Calculated properties

r2SCAN+rVV10 run on MoSi2(110) contact to 1L InSe finished: Wad (unrelaxed) = 0.758 J/m2, interlayer distance = 2.69 angstrom, work function Φ of the contact = 4.14 eV, change in vacuum level upon adsorption of the 2D material = 0.232 eV